Calculated properties

When Sc2ZrAs2Se2 [Pmmm] (+2% biaxial strain in the (001) plane, other dimensions held) is calculated with LDA, the nearest-neighbor distance averaged over all atoms is 2.660 angstrom, the shortest center-to-vertex distance in the Sc coordination polyhedron is 2.654 angstrom and the maximum distance from Sc to its first-shell neighbors is 2.700 angstrom.

We ran PBEsol on monoclinic Ag5CuGe2 [Pm, no. 6] (in the Ag5CuSn2 lattice) and found that its nearest-neighbor distance averaged over all atoms is 2.827 angstrom and its mean distance d_avg of the 12 nearest atoms from the Ge site is 2.913 angstrom.